{"compound": "amorphous InGaZnO4 with a low mass density of 5.24 g cm⁻³", "system": "In atom (neighbours O at 2.09, 2.12, 2.16, 2.16 and 2.21 Å; nearest metal Ga at 3.00 Å; 4.37 Å from the defect) at interstitial H (charge 0; as H on metal; nearest metals Zn at 1.7 Å, Zn at 1.8 Å, In at 3.0 Å, Zn at 3.1 Å and Ga at 3.5 Å)", "method": "DFT-r2SCAN", "remark": "a learned potential made the glass; the structure isn't a minimum in HSE06; this method's Ga and In couplings were 30 to 70% too small in two measured radicals; the isotropic part lacks core polarization; this form is never the stable one in HSE06", "Fermi contact term for ¹¹⁵In [MHz]": -52.1, "smallest-magnitude principal value of the ¹¹⁵In hyperfine tensor [MHz]": -46.7, "second-strongest principal hyperfine coupling to the indium-115 nucleus [MHz]": -54.5, "largest-magnitude principal value of the ¹¹⁵In hyperfine tensor [MHz]": -55.0}